First-principles data

Formula & Symmetry & Case & measured & Theory & Remark & Result \\
\hline
orthorhombic SnCa$_{2}$S$_{4}$ & Pbam & neutral interstitial hydrogen atom (H$_{\mathrm{i}}$), 28-atom cell & - & r²SCAN & - & largest displacement magnitude among host-lattice atoms 0.304 Å \\
triclinic Ti$_{2}$Zr$_{2}$Se$_{5}$Te$_{3}$ & P1 & neutral titanium monovacancy (VTi), 36-atom cell, from the pure elements & - & LDA & doubtful: it includes the strain energy of another functional's geometry & formation enthalpy 4.69 eV \\
monoclinic Bi$_{2}$IrO$_{6}$ & Pc & substitutional tin impurity at the bismuth site (SnBi) (site 2 of 2), 25% Sn & - & r²SCAN & - & mean dopant-site bond length (CN = 6) 2.078 Å; relative change in volume per atom 0.734 % \\
orthorhombic VMoS$_{3}$Se & Pmm2 & substitutional bismuth impurity at the sulfur site (Bi$_{\mathrm{S}}$) (site 2 of 3), 1 in 12 & - & optB88-vdW & - & DOS near E$_{F}$ (about ±0.4 eV) 0.541 states/eV per atom \\
orthorhombic SnAu & Pnma & - & - & TASK & - & DOS near E$_{F}$ (about ±0.4 eV) 0.369 states/eV per atom \\
orthorhombic NiLi$_{2}$Co$_{6}$Zr$_{6}$ & Immm & - & - & LDA & - & DOS near E$_{F}$ (about ±0.4 eV) 0.899 states/eV per atom \\
hexagonal AuV$_{4}$C$_{2}$S & P-6m2 & (11-20) slab, 4.5 Å film & - & r2SCAN+D3(BJ)-ATM & - & DOS near E$_{F}$ (about ±0.2 eV) 0.740 states/eV per atom \\
rhombohedral ordered LaP$_{0.5}$As$_{0.5}$ & R-3m & (11-20) slab, 8.5 Å film & - & PBEsol & - & electron affinity 3.26 eV \\
cubic ZnTe & - & substitutional nickel impurity at the zinc site (NiZn), 1 in 27 & undoped ZnTe (cubic, F-43m): band gap 2.26 eV (300 K) & DSH & doubtful & calculated widest DOS gap near the Fermi level E$_{F}$ 2.343 eV; calculated gap between the highest occupied and lowest unoccupied levels 2.343 eV \\
monoclinic Nb$_{2}$PdS$_{6}$ & C2/m & freestanding sheet, 2 layers & - & r2SCAN+D3(BJ) & - & average nearest-neighbor distance 2.398 Å; thickness between the outermost atoms 9.470 Å; mean spacing of neighbouring layers 5.848 Å \\
tetragonal Pt$_{3}$IrSr$_{4}$Si$_{4}$ & I-42m & - & - & r²SCAN & - & ΔE$_{f}$ -0.80 eV atom⁻¹ \\
orthorhombic Ba$_{3}$Ge$_{4}$ & Immm & (100) slab, 10.6 Å film & - & r2SCAN+SOC & - & workfunction 2.51 eV \\